Simulation summary

formula  space group  case  functional  remark  ¹¹⁵In hyperfine A-tensor eigenvalue with the smallest absolute value [MHz]  indium-115 hyperfine tensor eigenvalue with the second-largest absolute value [MHz]  largest-magnitude principal value of the ¹¹⁵In hyperfine tensor [MHz]
InGaZnO4  P2/m  vacancy of Ga, Ga and Zn ordered in rows, charge 0, spin 1/2, about C1 symmetry, nucleus: In with 6 O at 2.13 to 2.22 Å, 4.74 Å from the atom with the most spin  HSE  the state is in doubt; the isotropic part lacks core polarization  -6.79  -6.94  -7.49
bixbyite indium oxide  Ia-3, #206  (V$_{O}$–Mg$_{In}$) defect complex, charge +2, spin 1/2, on the In site with 6 O at a mean 2.19 Å, about C1 symmetry, nucleus: In with 6 O at 2.12 to 2.36 Å, 4.62 Å from the atom with the most spin  HSE  the isotropic part lacks core polarization  -111  -120  -121